DFT results

[hybrid DFT (HSE06)] GaN (gallium nitride), interstitial tungsten diffusion, 2+ charge state, unpaired electrons: 2 (remark: this method missed its lab check): migration energy within the (0 0 1) plane = 1.10 eV
[DFT (r2SCAN)] θ-alumina in C2/m, monoclinic, interstitial palladium diffusion, neutral charge state: migration energy along [0 1 0] = 0.28 eV, upper-bound estimate of the (2 0 1̄) in-plane migration energy barrier = 2.76 eV, migration barrier ΔE_m in all three dimensions (upper limit) = 2.85 eV